Simulation summary

With DD-PBE0 on HSE06 geometries, we obtain for the V$_\text{O}$–V$_\text{Zn}$ pair in wurtzite ZnO (charge +1, spin 1/2, about C1 symmetry, nucleus: Zn with 4 O at 1.93 to 2.00 Å, 2.0 Å from the atom with the most spin, the higher in isotropic coupling's size of 2 such) (remark: the isotropic part lacks core polarization) an isotropic ⁶⁷Zn hyperfine coupling a of -18.8 MHz and an axial ⁶⁷Zn hyperfine coupling b (A∥ = a + 2b) of 2.47 MHz.
Calculations on a perovskite cell of 4 SrTiO$_3$ units with 1 of its titanium atoms replaced by hafnium (film orientation: (110), biaxial strain: -2%, SG: P1, axes: pseudocubic, a ≤ b) with PBEsol on r²SCAN+rVV10 geometries (remark: this method missed its lab check; for one orientation of the dopants) yield an optical permittivity along a of 5.59, an optical permittivity along b of 5.60 and an optical permittivity along c of 5.70.
With r²SCAN, we obtain for sulfur substituted for aluminum at the symmetrical Σ11 (113)[1-10] tilt boundary in Al$_3$Sc with the L1_2 structure (one Al atom replaced by solute per 1.11 nm² of GB, 2.5 Å from the boundary plane) (remark: not checked against measurements) a segregation energy from a substitutional site in bulk Al3Sc (negative if bound) of -0.45 eV.
With HSE06 on r²SCAN geometries, we obtain for an In atom (with a share of the trapped electrons; neighbours O at 2.16, 2.19, 2.29 and 2.33 Å; nearest metal In at 2.81 Å; 3.61 Å from the defect) at interstitial H (charge -1; as a hydroxyl; nearest metals In at 2.5 Å, Zn at 2.7 Å, In at 2.7 Å, In at 2.8 Å and In at 3.1 Å) in amorphous 3:1:1 indium-gallium-zinc oxide (remark: such values missed their lab check, which had only other elements; a learned potential made the glass; it may ionize in a larger cell; metals trap two of the electrons, and in HSE06 such forms are almost never as stable as charge +1; includes a lasting rearrangement of the glass) a quadrupole coupling C_Q of ¹¹⁵In of -198 MHz and a field-gradient asymmetry η of 0.81.